Simulation summary

At the HSE06 level, an indium substitutional on gallium paired with a gallium-site vacancy in GaN (charge 0, spin 3/2, about Cs symmetry, nucleus: Ga with 4 N at 1.93 to 1.94 Å, 1.94 Å from the atom with the most spin) shows a C_Q(⁶⁹Ga) of 9.44 MHz, an asymmetry of the EFG tensor of 0.32, a net spin within the atom's Voronoi cell of -0.002 electrons, a PAW-sphere s spin population of the atom of -0.005 electrons, a site-projected net spin of p character (PAW sphere) of -0.010 electrons and an integrated d spin density inside the atomic PAW sphere of 0.010 electrons. At the PBEsol on HSE06 geometries level, a mercury substitutional on gallium in β-Ga2O3 in C2/m (charge 0, spin 1/2, on the Ga site with 6 O at a mean 2.00 Å, about C1 symmetry, nucleus: Ga with 6 O at 1.92 to 2.10 Å, 3.19 Å from the atom with the most spin) shows a C_Q(⁶⁹Ga) of 13.5 MHz and a net spin within the atom's Voronoi cell of -0.002 electrons.